Calculated properties

Task: estimate the r²SCAN result for a (100)-oriented surface of tetragonal YCoSi [P4/nmm, #129] (d_slab = 3.9 Å).
Answer: near-Fermi-level density of states (DOS, window half-width ≈ 0.2 eV) 0.739 states/eV per atom